First-principles data

[PBEsol] Zn lattice diffusion in face-centred cubic Ir (remark: the same calculation in r2SCAN missed its lab check): migration barrier of the pair of substitutional Zn and a vacancy on Ir sites = 2.56 eV